{"formula": "libethenite-type cobalt hydroxyphosphate", "xc": "r2SCAN+U", "spacing between the uppermost valence band and the next one of like spin [eV]": 0.23}
{"formula": "rhombohedral Rb3La3NpSe8", "sg": "R-3m, No. 166", "xc": "r2SCAN+rVV10", "spacing between the uppermost valence band and the next one of like spin [eV]": 0.03}
{"formula": "hexagonal La3MnAlSe7", "sg": "P63, No. 173", "xc": "r2SCAN+rVV10", "spacing between the uppermost valence band and the next one of like spin [eV]": 0.00}
{"formula": "monoclinic Na2Cr3Cl8", "sg": "C2/m, No. 12", "xc": "r2SCAN+U+rVV10", "spacing between the uppermost valence band and the next one of like spin [eV]": 0.00}